α-AlF3(01-12) at its sixfold-coordinated site, top Al atom (originally bonded to 6 F) carrying 2 NMe2 (the surface has 2 F fewer), 1.92 nm² cell by r2SCAN+rVV10 (remark: a state may be metastable) => QTAIM charge of the Al atom 2.59 e, total net charge on the ligands (Bader) -1.51 e, Δz of the Al atom (positive outward) 0.05 Å, bond length from the Al atom to its nearest bonded surface atom 1.82 Å, number of remaining Al–surface bonds 4